DFT results

Formula  Case  Method  Vibrational wavenumber of N in the frozen host (lower of two modes normal to the path) [cm-1]  Frozen-host vibration frequency of the nitrogen atom for the harder of its two modes transverse to the path [cm-1]
transition-state structure for N diffusing into the Ir(111) slab  most weakly bound N adatom at a coverage of 10.3 atoms/nm² (6 per cell), the rest remaining adsorbed, between its most stable surface site and its most stable subsurface site within 2.15 Å of the surface  rev-vdW-DF2  682  882